YSc3Ge4 in Cm
functional: LDA
remark: doubtful: it includes the strain energy of another functional's geometry
ScGe–YGe mixing energy (Cmcm endmembers as reference): 25.04 meV/atom